compound	system	method	remark	⁶⁷Zn quadrupole coupling C_Q (eQV_zz/h) [MHz]
a-InGaZnO4 obtained at a quenching rate of 3 K ps⁻¹	Zn atom (bonded to 4 O; 3.47 Å from the defect) at an O vacancy (charge 0; the missing O was bonded to 1 Ga and 2 Zn; nearest metals Zn at 1.5 Å, Ga at 1.7 Å, Zn at 1.9 Å, Zn at 3.2 Å and Zn at 3.5 Å)	LAK on r2SCAN geometries	such values missed their lab check; a learned potential made the glass	27.1